Computed values

* pre-reaction complex of the gas-phase protolysis YCl3 + HCOOH → Y(HCOO)Cl2 + HCl, spin singlet: ωB97X-D3(BJ) length of the Y–Cl bond that is cleaved in the reaction 2.52 Å, Mayer bond index of the Y-Cl bond that the reaction cleaves 0.77, length of the H–O bond that is cleaved in the reaction 1.01 Å, Mayer bond index of the H-O bond that the reaction cleaves 0.84, d(Y–O) for the bond formed by the reaction 2.27 Å, Mayer bond index of the Y-O bond that the reaction creates 0.35